At the SevenNet-l3i5 (machine-learned potential) level, AuPSr (P-6m2, hexagonal) shows a shear modulus (Hill average) of 19.43 GPa, a Young's modulus (Hill average) of 52.48 GPa, an elastic constant C11 of 108.5 GPa, an elastic constant C12 of 69.17 GPa, an elastic constant C13 of 30.81 GPa and an elastic constant C33 of 74.53 GPa.